Computed values

crystal; space group; case; theory; remark; defect formation energy [eV]
GaAl3P4; P1; neutral Ga-on-P antisite (site 2 of 4), 32-atom cell, from the pure elements; PBEsol; doubtful: it relaxed to a cell whose proportions differ from the given one's by over 8%; 3.47
orthorhombic TiNbAl6; Cmmm, orthorhombic; neutral Nb_Ti defect, 48 atoms per supercell, pure elements as reference; PBE; -; -0.11
orthorhombic YScInN3; Pmmm, orthorhombic; neutral V_Sc defect, 24 atoms per supercell, pure elements as reference; PBE; -; 8.32
cubic Laves phase ScNi2; -; neutral N_i defect, 24-atom cell, Ni-rich growth conditions; LDA; doubtful: it includes the strain energy of another functional's geometry; -1.15